Simulation summary

compound, space group, case, theory, remark, result
hexagonal TiB2, -, "(10-11) facet, 8.1 Å film", DFT (PBEsol), -, surface energy σ 3.48 J/m^2
MoPt2Cu, P4/mmm, "molybdenum-site tungsten, 1 in 8", rVV10, -, mean density of states in a window of roughly ±0.4 eV centred on EF 0.587 states/eV per atom
ScRhAu2, I4/mmm, -, DFT (PBEsol), -, atomic volume 16.3 A^3/atom
Ni2AuIn2, P4/mbm, "indium-site zinc, 1 in 12", TM, doubtful: it includes the strain energy of another functional's geometry, ΔE_sub 0.42 eV